Within r2SCAN, Ag2Au3Ge [Cmmm] is found to have a reflectance at a wavelength of 450 nm of 63 %, a reflectance at a wavelength of 550 nm of 70 %, a reflectance at a wavelength of 633 nm of 76 % and a reflectance at a wavelength of 650 nm of 76 %.